An O atom (neighbours Ga at 1.91 Å (which has 5 O), In at 2.11 Å (5 O), In at 2.15 Å (6 O); 2.41 Å from the defect) at an O vacancy (charge 0; the missing O was bonded to 1 In and 3 Ga; nearest metals Ga at 1.8 Å, Ga at 2.3 Å, Ga at 2.3 Å, In at 2.4 Å and Ga at 3.6 Å) in a-InGaZnO4 (broadening of 1 eV, energy axis shifted so the ZnO peak matches experiment) was studied in r²SCAN with half a core hole (remark: such values missed their lab check; a learned potential made the glass; it may ionize in a larger cell), where its O K-edge absorption threshold (taken at a cross-section of 0.25 Mb) equals 531.20 eV, its normalized first moment of the O K-edge XAS spectrum over 528–548 eV equals 538.48 eV, its energy position of peak 1 of 5 in the O K-edge X-ray absorption near-edge structure equals 533.4 eV, its energy of the 2nd of 5 maxima in the oxygen K-edge X-ray absorption spectrum equals 535.7 eV, its O K-edge absorption peak energy (3rd of 5 peaks) equals 538.3 eV and its position of the 4th of 5 absorption peaks at the O K edge equals 540.9 eV.